Crystal & System & Method & Remark & ¹⁷O C_Q [MHz] \\
\hline
low-density a-InGaZnO$_4$ model with ρ = 5.24 g·cm⁻³ & O atom (bonded to 3 Ga; 2.84 Å from the defect) at interstitial H (charge -1; as H on metal; nearest metals Ga at 1.6 Å, Zn at 1.7 Å, In at 3.3 Å, Ga at 3.4 Å and In at 3.4 Å) & LAK on r2SCAN geometries & such values missed their lab check; a learned potential made the glass; usually not the lowest form at this charge & 4.90 \\